InGaAl₂N₄ (space group Amm2) by r2SCAN -> mass per unit volume 5.148 g/cm^3, mean nearest-neighbor separation 1.928 Å, unit-cell edge length a 3.220 Å, b-axis length 6.458 Å, unit-cell edge length c 9.137 Å, average of the 4 shortest interatomic distances from the N site 1.979 Å
CdSnF₆ (space group P312) by r2SCAN -> mass per unit volume 4.899 g/cm^3, mean nearest-neighbor separation 2.007 Å, unit-cell edge length a 5.179 Å, unit-cell edge length c 5.037 Å, average of the 6 shortest interatomic distances from the Cd site 2.229 Å
MgBiSbF₁₂ (space group P1) by r2SCAN+D3(BJ) -> mass per unit volume 4.872 g/cm^3, mean nearest-neighbor separation 1.936 Å, unit-cell edge length a 5.002 Å, b-axis length 5.406 Å, unit-cell edge length c 8.648 Å, mean bond length at the Bi site for 6-fold coordination 2.012 Å
Cs₂AlBr₅ (space group P4/mmm) by HSE06 -> mass per unit volume 3.608 g/cm^3, mean nearest-neighbor separation 2.830 Å, unit-cell edge length a 7.758 Å, unit-cell edge length c 5.294 Å, mean radius of the first coordination shell around the bromine site 2.528 Å